Computed values

Compound & System & Method & Remark & ⁹¹Zr nuclear quadrupole coupling constant (NQCC) [MHz] \\
\hline
monoclinic ZrO2 & substitutional lanthanum impurity at the zirconium site paired with a hydrogen interstitial defect (La_Zr–H_i), charge -1, spin 1/2, about C1 symmetry, nucleus: Zr with 7 O at 2.06 to 2.28 Å, 3.58 Å from the atom with the most spin & DD-PBE0 on HSE06 geometries & not checked against measurements; this charge is never the stable one & -18.1 \\